First-principles data

Within rev-vdW-DF2, AlH(CH$_{3}$) on Al-terminated RuAl(100) with 13.0 F atoms per nm² preadsorbed (1.07 nm² cell) (remark: a bond is so stretched that an adsorbate may be little more than its pieces; the layer rearranges into a higher form than its reference, and a lower one may exist) is found to have a closest H(ads)–Ru(surf) contact of 1.61 angstrom, an Al-C bond length of the adsorbed species of 1.92 angstrom and a C-H bond length of the adsorbed species of 1.10 angstrom.